Simulation summary

SiH$_{3}$(NiPr$_{2}$) on am-SiO$_{2}$ with a surface OH concentration of 4.1×10¹⁴ cm⁻², coverage 0.69 per nm², reacted: split into SiC6H16N (on O) and H (on Si), 1 Si-H bond opened by ωB97M-V//r2SCAN+rVV10 (remark: the same calculation in r2SCAN+rVV10 missed its lab check; one small patch, and a learned potential made the glass; the surface is metastable, as it has a lower form; other products may be lower) => reactive chemisorption energy, gas-phase reference (negative = exothermic) -1.69 eV
SiH3(NEt2) adsorbed on bare Si(100), with buckled dimers (p(2×2)), coverage 0.85 per nm², reacted: split into SiH3 (on Si) and C4H10N (on Si), 1 Si-N bond opened by RPBE-D3//r2SCAN+rVV10 (remark: the same calculation in r2SCAN+rVV10 missed its lab check; other products may be lower) => reactive chemisorption energy, gas-phase reference (negative = exothermic) -2.28 eV